{"formula": "Al monomer on Fe(100)", "xc": "RPBE", "distance to the nearest Fe atom (at its lowest site) [Å]": 2.50, "height above the clean surface's outermost atom (at its lowest site) [Å]": 1.31, "Bader charge (at its lowest site) [e]": 0.63, "magnitude of its Hirshfeld spin moment (at its lowest site) [μB]": 0.27}